Computed values

Crystal, Space group, Method, Elastic constant (C11) [GPa], Elastic constant (C12) [GPa], Elastic constant (C13) [GPa], Elastic constant (C33) [GPa], Elastic constant (C44) [GPa], Elastic constant (C14) [GPa]
rhombohedral intermetallic Y2MoAl3, R-3m, r2SCAN, 168, 47.7, 61.0, 192, 70.2, 9.6